At the PBEsol level, LiBSe2 (I-42d, No. 122) (ε_[001] = -1%, uniaxial) shows an electron band mass of 0.40 m_0.